the RPA on formation and cohesion (on r2SCAN's orbitals) gives half-Heusler LiMgP (space group F-43m) a formation energy by the RPA of -0.556 eV per atom and a cohesive energy by the RPA of 2.60 eV per atom. r2SCAN predicts that ScIn3Se6 (space group R3) has a net magnetic moment of 0.00 μB per atom. r2SCAN predicts that Sr2CaP4 (space group Fdd2) has a formation energy of -1.14 eV per atom. r2SCAN gives tetragonal In2CdGeAs4 (space group I-42m) a volume of 26.9 Å³ per atom.